Simulation summary

With SevenNet-l3i5 (machine-learned potential), we obtain for tetragonal YNbO4 (I-4m2, No. 119) an enthalpy of formation of -2.99 eV/atom.

With MACE-MPA-0 (machine-learned potential), we obtain for cubic HfNb3N4 (Pm-3m, No. 221) an enthalpy of formation of -1.15 eV/atom.

Calculations on orthorhombic SnGe (Imm2, No. 44) with PET-MAD-S 1.6 (machine-learned potential) yield an enthalpy of formation of 0.05 eV/atom.

Calculations on rhombohedral Ag2SnWS6 (R3, No. 146) with rev-vdW-DF2 (remark: doubtful: it includes the strain energy of another functional's geometry) yield an enthalpy of formation of -0.31 eV/atom.

With rSCAN, we obtain for monoclinic In4GaAlAs6 (Cm, No. 8) (remark: doubtful: it includes the strain energy of another functional's geometry) an enthalpy of formation of -0.42 eV/atom.

Calculations on rhombohedral KS3Cl (R3m, No. 160) with DFT-PBEsol yield an enthalpy of formation of -0.37 eV/atom.

Calculations on YAg2Al3 (P6/mmm) with DFT (LDA) (remark: doubtful: it includes the strain energy of another functional's geometry) yield an enthalpy of formation of -0.35 eV/atom.

Calculations on antiperovskite Mn4N (Pm-3m) with PET-OMat-S (machine-learned potential) yield an enthalpy of formation of -0.23 eV/atom. In experiments on it, the formation enthalpy is -128.7 kJ/mol (298 K).